DFT results

## hexagonal La₅Si₃O [No. 193], B-for-O substitution, substituted fraction x = 1/4
HSE results
substitution energy: 6.78 eV

## orthorhombic Mn₃B₂O₆ [No. 58], F-for-O substitution (site 2 of 2), substituted fraction x = 1/24
r²SCAN+rVV10 results
remark: not the ground state; doubtful: it includes the strain energy of another functional's geometry
substitution energy: 1.94 eV

## trigonal Hf₄SSe₆Te [No. 156], O-for-Se substitution (site 6 of 6), substituted fraction x = 1/24
r²SCAN+D3(BJ) results
remark: doubtful
substitution energy: -2.45 eV

## orthorhombic VSe [No. 63], Fe-for-vanadium substitution, substituted fraction x = 1/16
r²SCAN results
substitution energy: 1.56 eV

## orthorhombic RuTiGe [No. 62], As-for-Ge substitution, substituted fraction x = 1/8
r²SCAN+SOC results
remark: doubtful: it includes the strain energy of another functional's geometry
substitution energy: -0.50 eV

## trigonal ZrB₂ [No. 164], Na-for-Zr substitution, substituted fraction x = 1/18
r²SCAN results
substitution energy: 4.46 eV

## monoclinic Ti₃LaO₇ [No. 11], S-for-O substitution (site 5 of 7), substituted fraction x = 1/28
WC results
remark: doubtful: it includes the strain energy of another functional's geometry
substitution energy: 3.77 eV

## hexagonal Ir₂Mg₄GeSi [No. 187], Bi-for-Ge substitution, substituted fraction x = 1/4
r²SCAN+SOC results
remark: doubtful: it includes the strain energy of another functional's geometry
substitution energy: 1.86 eV

## trigonal CrMo₂NbN₄ [No. 156], O-for-N substitution (next to 6 Mo), substituted fraction x = 1/16
r²SCAN+rVV10 results
substitution energy: -0.59 eV

## CdZn3Si2O8 [Imm2], Ge substituting for Si, 1 in 4
TM results
remark: doubtful: it includes the strain energy of another functional's geometry
substitution energy: 2.66 eV

## cubic LiBC₄N₄ [No. 215], Ge-for-B substitution, substituted fraction x = 1/4
HSE results
remark: doubtful: it includes the strain energy of another functional's geometry
substitution energy: 5.33 eV

## tetragonal Hf₂Ge [No. 140], Cr-for-Hf substitution, substituted fraction x = 1/16
r²SCAN+rVV10 results
substitution energy: 1.96 eV

## tetragonal Ga₂CuRh₄Y [No. 123], Cd-for-Ga substitution (14-fold site), substituted fraction x = 1/8
GGA-PBEsol results
substitution energy: 1.19 eV

## rhombohedral Ta₃SrO₆ [No. 160], K-for-Sr substitution, substituted fraction x = 1/5
PET-OMat-S (machine-learned potential) results
substitution energy: 0.31 eV

## pyrite IrO₂, As-for-Ir substitution, substituted fraction x = 1/16
HSE results
substitution energy: -0.99 eV

## tetragonal NiPt₃Ti₄Ge₄ [No. 115], Sb-for-Ge substitution (4-fold site), substituted fraction x = 1/16
r²SCAN+SOC results
remark: doubtful: it includes the strain energy of another functional's geometry
substitution energy: 0.79 eV